- hydroxylated (-111) surface of monoclinic HfO₂ with terminal and bridging OH coverages of 2.3 and 2.3 nm⁻², respectively, reaction O-[C3H9Si]* + HfCl4 → O-HfCl3* + [C3H9Si]Cl at a full inhibitor layer of (dimethylamino)trimethylsilane (bound by SiMe3(NMe2) + H* → SiC3H9* + C2H7N; 3.1 per nm²), 1.31 nm² supercell: ωB97M-V//r2SCAN+rVV10 (remark: not checked against measurements; a higher saddle may lie on the way) transition-state energy referenced to the reactants at infinite separation 1.87 eV, barrier height measured from the adsorbed state 2.27 eV
- tungsten (110) surface with an ordered (2×1) oxygen adlayer in three-fold hollows at half-monolayer coverage, reaction MoOCl4 → MoOCl3* + Cl*, 1.13 nm² supercell: rev-vdW-DF2//r2SCAN+rVV10 (remark: r2SCAN+rVV10 missed its lab check on barriers; a structure isn't fully relaxed) transition-state energy referenced to the reactants at infinite separation -2.43 eV
- Ru(0001) (clean surface), reaction [C4H9Si]H* + Ru(EtCp)2 → [C4H9Si]Ru(EtCp)* + EtCpH (Ru(EtCp)2 = bis(ethylcyclopentadienyl)ruthenium) at a full inhibitor layer of butylsilane (bound by SiH3(nBu) → SiC4H10* + H2; 6.3 per nm²), 1.57 nm² supercell: optB88-vdW//r2SCAN+rVV10 (remark: not checked against measurements; from a constrained structure, not a true saddle; the reference layer relaxed to a lower form) transition-state energy referenced to the reactants at infinite separation 10.34 eV, barrier height measured from the adsorbed state 11.25 eV
- pristine TiN(100), reaction [C6H6N]* + TiI4 → I* + [C6H6N]TiI3* at a full inhibitor layer of aniline (bound by aniline → C6H6N* + ½ H2; 4.5 per nm²), 1.78 nm² supercell: r2SCAN+rVV10 (remark: not checked against measurements; a higher saddle may lie on the way; from a constrained structure, not a true saddle) transition-state energy referenced to the reactants at infinite separation 1.61 eV, barrier height measured from the adsorbed state 2.14 eV
- Cu(111) (clean surface), reaction Ru(EtCp)2 → C14H17Ru* + H* (by C-H scission; Ru(EtCp)2 = bis(ethylcyclopentadienyl)ruthenium) at a full inhibitor layer of (dimethylamino)dimethyl(octyl)silane (bound by SiMe2(nOct)(NMe2) → SiC12H28N* + ½ H2; 1.3 per nm²), less one molecule per cell,, 1.48 nm² supercell: r2SCAN+rVV10 (remark: not checked against measurements) transition-state energy referenced to the reactants at infinite separation 0.13 eV, barrier height measured from the adsorbed state 1.50 eV, shift of the transition-state energy by the inhibitor, inhibited less uninhibited surface, each at its best site 0.18 eV, energy of the adsorbed products relative to the separated reactants -1.02 eV